Calculated properties

According to PBEsol on HSE06 geometries, Fe in an interstitial position (Fe(i)) in baddeleyite-type hafnium(IV) oxide (charge +2, spin 2, about Ci symmetry, nucleus: O with 1 Fe at 1.98 Å and 3 Hf at 2.11 to 2.21 Å, 1.98 Å from the atom with the most spin, mean of 2 alike) has a ¹⁷O Fermi contact term of -9.14 MHz, a uniaxial hyperfine constant b of the oxygen-17 nucleus (A∥ = a + 2b) of -2.22 MHz, an electric quadrupole interaction constant eQV_zz/h of O-17 of -1.58 MHz and a spin density integrated over the atom's Voronoi cell of 0.104 electrons. At the DD-PBE0 on HSE06 geometries level, the vacancy–H complex (V(O)–H(i)) in α-quartz silicon(IV) oxide (charge 0, spin 1/2, about C1 symmetry, nucleus: O with 2 Si at 1.61 Å, 2.94 Å from the atom with the most spin) (remark: this charge is never the stable one) shows a ¹⁷O Fermi contact term of -59.9 MHz, a uniaxial hyperfine constant b of the oxygen-17 nucleus (A∥ = a + 2b) of -6.99 MHz, an electric quadrupole interaction constant eQV_zz/h of O-17 of -5.70 MHz and a spin density integrated over the atom's Voronoi cell of 0.080 electrons. According to r²SCAN on HSE06 geometries, the Ge–vacancy complex (GeAl–VO) in alpha-aluminum(III) oxide in R-3c (charge 0, spin 1/2, about C1 symmetry, nucleus: O with 3 Al at 1.82 to 1.93 Å and 1 Ge at 2.05 Å, 2.05 Å from the atom with the most spin) (remark: in a test radical the isotropic part was over 25% off the all-electron value) has a ¹⁷O Fermi contact term of -92.2 MHz and a uniaxial hyperfine constant b of the oxygen-17 nucleus (A∥ = a + 2b) of -12.1 MHz.